DFT results

## Zn2HgSe2I2 (#42)
DFT (r2SCAN) results
ΔHf: -0.58 eV atom⁻¹

## Hg2CaAs2 (#164)
r2SCAN+rVV10 results
incompressibility: 56 GPa

## Ta2MgO4 (#58)
DFT (r2SCAN) results
incompressibility: 187 GPa

## BaNa2O2 (#122)
DFT (r2SCAN) results
theoretical density: 3.66 g/cm3
energy relative to the most stable decomposition products: 207 meV/atom
atomisation energy per atom: 3.69 eV atom⁻¹